Computed values

## C16H4F10N4 (P-1), at 2 GPa
r2SCAN+D3(BJ) results
mean electron mass: 2.49 m_e

## ZrSnSSe3, sheet, +2% uniaxial strain in its plane, at right angles to a shortest lattice vector, other dimensions held
r2SCAN meta-GGA results
mean distance to the nearest neighbour: 2.577 Å
height between the outermost atoms: 3.133 Å
shortest distance from Sn to its first shell of neighbours: 2.590 Å
longest distance from Sn to its first shell of neighbours: 3.264 Å

## Al3Pd2RhY2La (Amm2)
r2SCAN+rVV10 results
density of states within about 0.2 eV of the Fermi level: 0.661 states/eV per atom

## NiAs-type niobium monosulfide, at 2.5 GPa
HSE06 hybrid DFT results
density of states within about 0.2 eV of the Fermi level: 0.527 states/eV per atom
mean Fermi velocity: 6.724 10⁵ m/s